Calculated properties

We ran DFT-HSE06 on a Sn atom occupying an Al lattice site (SnAl) in MoSi2-type AlAu2 (substitution level 1/16) and found that its substitution energy is 1.32 eV.
When tetragonal Au2Y(0 0 1) surface (I4/mmm) (film thickness 4.5 Å) is calculated with vdW-DF3-opt2, the surface energy is 1.26 J/m².
We ran rVV10 on a freestanding sheet of monoclinic MoS3SeW (P2/m) (2-layer-thick film) and found that its electron affinity is 4.58 eV.
When a neutral C interstitial in Ti6AuAs2 (P31m) (27-atom cell) is calculated with optB88-vdW, the density of states within about 0.4 eV of the Fermi level is 0.765 states/eV per atom.
We ran DFT-r2SCAN on orthorhombic BiCaRh(1 0 0) surface (Pnma) (film thickness 10.9 Å) and found that its surface energy is 0.80 J/m².
We ran DFT-r2SCAN on a (110) film of Fe4Ir (about 9 Å thick ({310} on the underlying cubic axes), with Mn for the outermost Fe) and found that its net moment is 2.70 μB per atom.
We ran DFT-r2SCAN on orthorhombic BaCoSi2 (Pmmn) and found that its lattice constant a is 3.874 Å, its lattice constant b is 6.452 Å, its lattice constant c is 6.472 Å, its density is 5.183 g/cm³, its mean distance to the nearest neighbour is 2.564 Å and its shortest distance between two atoms is 2.320 Å.
We ran DFT-HSE06 on neutral C in an interstitial position (C_i) in trigonal Ag3In3Ni4 (P-3m1) (periodic cell with 30 atoms) and found that its density of states within about 0.4 eV of the Fermi level is 0.366 states/eV per atom.
When orthorhombic As2HfNi(0 0 1) surface (Pnma) (film thickness 6.5 Å) is calculated with DFT-PBEsol, the work function is 4.91 eV.
We ran DFT-r2SCAN on tetragonal Ge2Ti2V(1 0 0) surface (P4/mbm) (film thickness 9.8 Å) and found that its mean distance to the nearest neighbour is 2.561 Å, its distance between the film's outermost nuclei is 8.731 Å and its shortest distance between two atoms is 2.512 Å.
When Hf2SiGeO8 (I-4m2) is calculated with DFT-PBEsol, the volume is 11.2 Å³ per atom.
We ran DFT-r2SCAN on tetragonal Mg2Pd3Zn(1 1 0) surface (P4/mmm) (film thickness 6.3 Å) and found that its surface energy is 1.32 J/m².